{"compound": "Zr4I4Br3Cl", "space_group": "P1", "method": "LDA", "remark": "doubtful: it includes the strain energy of another functional's geometry", "E_mix (ref. ZrICl and ZrIBr, both Cm) [meV per atom]": 0.339}